Within DFT-r2SCAN, tetragonal Pb$_{2}$In$_{2}$KCs in P4mm (+3.38% shear strain between [100] and [001]) is found to have a lowest ω$_{opt}$(Γ) (< 0 if imaginary) of 25.20 cm⁻¹.
Within MACE-MPA-0 (machine-learned potential), monoclinic SrH$_{4}$O$_{2}$BrCl in Cm (remark: doubtful: it relaxed to a cell whose proportions differ from the given one's by over 8%) is found to have a lowest ω$_{opt}$(Γ) (< 0 if imaginary) of 34.86 cm⁻¹.
tetragonal SnPtRh$_{2}$ in P4/mmm was studied in DFT-r2SCAN, where its lowest ω$_{opt}$(Γ) (< 0 if imaginary) equals 109.2 cm⁻¹, its basal-plane ρ$_{e}$-ph at 300 K equals 21.93 μΩ cm, its phonon contribution to the c-axis resistivity at 300 K equals 17.00 μΩ cm, its λ equals 0.429 and its 300 K electron mean free path equals 5.276 nm.
Within GAM, cubic ordered Cd$_{0.75}$Hg$_{0.25}$S in P$\bar{4}$3m is found to have a lowest ω$_{opt}$(Γ) (< 0 if imaginary) of 40.41 cm⁻¹.
monoclinic Ag$_{2}$KCsO$_{4}$ in C2 (-1% biaxial strain in the (001) plane) was studied in DFT-PBEsol, where its lowest ω$_{opt}$(Γ) (< 0 if imaginary) equals 57.92 cm⁻¹, its mean electronic dielectric constant ε$_{∞}$ equals 3.885 and its long-wavelength index of refraction (isotropic average) equals 1.971.
Ra2LaSbO6 in R-3 (on the lattice of Ra2LaBiO6) was studied in DFT-PBEsol, where its lowest ω$_{opt}$(Γ) (< 0 if imaginary) equals 27.87 cm⁻¹, its mean electronic dielectric constant ε$_{∞}$ equals 4.481, its long-wavelength index of refraction (isotropic average) equals 2.117 and its birefringence Δn (n$_{e}$ − n$_{o}$) equals -0.005.
trigonal Zr$_{3}$C$_{2}$N in P$\bar{3}$m1 was studied in DFT-r2SCAN, where its lowest ω$_{opt}$(Γ) (< 0 if imaginary) equals 136.3 cm⁻¹.
Within SevenNet-0 (machine-learned potential), V3Rh2Pt in P4/mmm is found to have a lowest ω$_{opt}$(Γ) (< 0 if imaginary) of 63.61 cm⁻¹.
cubic FrCsPb2F6 in Fm-3m, no. 225 was studied in DFT-PBEsol, where its lowest ω$_{opt}$(Γ) (< 0 if imaginary) equals -61.36 cm⁻¹.
Within HSE12s, ZrVSb in I4/mmm is found to have a lowest ω$_{opt}$(Γ) (< 0 if imaginary) of 83.65 cm⁻¹.
tetragonal Pt$_{2}$YGe$_{2}$ in I4/mmm was studied in DFT-HSE06, where its lowest ω$_{opt}$(Γ) (< 0 if imaginary) equals -28.93 cm⁻¹.
orthorhombic Ca$_{2}$SbF in Pmmn was studied in DFT-r2SCAN, where its lowest ω$_{opt}$(Γ) (< 0 if imaginary) equals 60.29 cm⁻¹, its Tr(κ$_{L}$)/3 at 300 K equals 2.620 W/mK and its mean phonon thermal conductivity κ$_{ph}$ at 300 K, excluding phonon-isotope scattering equals 2.634 W/mK.